First-principles data

compound	symmetry	system	functional	remark	result
cubic TiCo	Pm-3m	-1.2% uniaxial strain along [111]	BEEF-vdW	-	electronic DOS in a window of about ±0.2 eV centered on the Fermi energy 0.947 states/eV per atom; Fermi velocity averaged over the Fermi surface 3.350 10⁵ m/s; spin polarisation of the electronic states near the Fermi level 45.64 %; highest spin magnetic moment among all atomic sites 0.974 μB; magnetocrystalline anisotropy energy (MAE, easy axis positive) 0.000 meV atom⁻¹; magnetocrystalline anisotropy energy per unit volume (positive values favor an easy axis) -0.002 MJ/m³
NiAs-type PtSn	-	+1.5% biaxial strain in the (11-20) plane	DFT-LDA	-	electronic DOS in a window of about ±0.2 eV centered on the Fermi energy 0.413 states/eV per atom; Fermi velocity averaged over the Fermi surface 8.727 10⁵ m/s
tetragonal ordered CdSe0.5Te0.5	P4/nmm	-1.5% uniaxial strain along [100]	TM	-	electronic DOS in a window of about ±0.2 eV centered on the Fermi energy 0.237 states/eV per atom
trigonal Hf2Nb3N4	P-3m1	-	DFT (PBEsol)	-	electronic DOS in a window of about ±0.2 eV centered on the Fermi energy 0.331 states/eV per atom
tetragonal MnNi2Co	I4/mmm	-	PBEsol+SOC	-	electronic DOS in a window of about ±0.2 eV centered on the Fermi energy 1.374 states/eV per atom; highest spin magnetic moment among all atomic sites 2.582 μB; maximum absolute m_orb over all atomic sites 0.054 μB
PtNi7	P-6m2	-	BLYP	-	electronic DOS in a window of about ±0.2 eV centered on the Fermi energy 1.868 states/eV per atom; spin polarisation of the electronic states near the Fermi level -79.69 %; highest spin magnetic moment among all atomic sites 0.673 μB
rhombohedral Ta3W5	R32	-	DFT (r2SCAN)	-	electronic DOS in a window of about ±0.2 eV centered on the Fermi energy 0.730 states/eV per atom
monoclinic Ni3Te4	C2/m	on the lattice of Sn3Te4	DFT (r2SCAN)	doubtful	electronic DOS in a window of about ±0.2 eV centered on the Fermi energy 0.754 states/eV per atom